Al2TeSe4 in C2/m by SCAN → hole mass (harmonic mean over directions) 0.735 m_e
C₁₂H₈AuN₅O₃ in No. 5 by LDA → hole mass (harmonic mean over directions) 2.584 m_e
Sn2MgO3 in Pmn21 by r2SCAN → hole mass (harmonic mean over directions) 0.557 m_e, median energy of the optical transitions 4.331 eV
KAlBiH in No. 156 by PBEsol → hole mass (harmonic mean over directions) 0.113 m_e, shear modulus (Hill average) 15.42 GPa, Young's modulus (Hill average) 38.06 GPa, elastic constant C11 66.11 GPa, elastic constant C12 21.08 GPa
Pb₃CdTe₄ in No. 166, +2.4% biaxial strain in the (0001) plane by PBEsol → hole mass (harmonic mean over directions) 0.215 m_e, energy relative to the unstrained cell 6.683 meV/atom, mean in-plane stress, positive in tension 1.378 GPa
MgZnNa₄Si₂Se₈ in No. 38 by mBJ (remark: doubtful) → hole mass (harmonic mean over directions) 1.281 m_e
ordered Zr₀.₂₅Ti₀.₇₅O₂ in No. 6, +2.4% uniaxial strain along [010], other dimensions held by PBEsol → hole mass (harmonic mean over directions) 1.561 m_e, energy relative to the unstrained cell 6.112 meV/atom, uniaxial stress, positive in tension 6.968 GPa
Ge2N2O in Cmc21 by LDA → hole mass (harmonic mean over directions) 1.508 m_e
C₂₀H₁₄N₂ in No. 2 by r²SCAN+D3(BJ)-ATM (remark: doubtful) → hole mass (harmonic mean over directions) 3.149 m_e
HfSn₂GeO₈ in No. 65 by MS1 → hole mass (harmonic mean over directions) 1.684 m_e
AlAsO4 in C2221, -3% biaxial strain in the (001) plane by HLE16 → hole mass (harmonic mean over directions) 3.492 m_e
Ca₄SnTe₅ in No. 139 by PBEsol → hole mass (harmonic mean over directions) 0.097 m_e
Na3SiTe3 in C2/m by PBEsol → hole mass (harmonic mean over directions) 0.805 m_e
LuScTa₂O₈ in No. 3 by PBEsol (remark: doubtful) → hole mass (harmonic mean over directions) 2.076 m_e
orthopyroxene magnesium metagermanate, -2.25% biaxial strain in the (001) plane by PBEsol (remark: doubtful) → hole mass (harmonic mean over directions) 6.390 m_e
Cs₂NaNF₆ in No. 225, at 9 GPa by r²SCAN+D4+SOC (remark: doubtful) → hole mass (harmonic mean over directions) 6.483 m_e
ScTaO4 in P21, +4.5% shear strain between [100] and [010] by LAK (remark: doubtful) → hole mass (harmonic mean over directions) 3.126 m_e
Tl₄SiGeS₁₀ in No. 1, on the lattice of In4SiGeS10 by PBEsol (remark: doubtful) → hole mass (harmonic mean over directions) 0.639 m_e
LaYAl2O6 in P4/mmm by r2SCAN (remark: doubtful) → hole mass (harmonic mean over directions) 0.865 m_e
Cu₄CdHgCl₈ in No. 38 by r2SCAN → hole mass (harmonic mean over directions) 1.108 m_e
Mg₃Al₃Si₂TaO₁₄ in No. 150 by PBEsol (remark: doubtful) → hole mass (harmonic mean over directions) 5.289 m_e
Hf2ZrTiO8 in Pm, +2% uniaxial strain along [001] by PBEsol → hole mass (harmonic mean over directions) 2.791 m_e, energy relative to the unstrained cell 0.983 meV/atom, uniaxial stress, positive in tension 0.864 GPa
Cs₄NaLiB₂P₄ in No. 8 by r2SCAN → hole mass (harmonic mean over directions) 1.372 m_e, median energy of the optical transitions 4.618 eV
SiSSe in No. 46 by rVV10 → hole mass (harmonic mean over directions) 1.524 m_e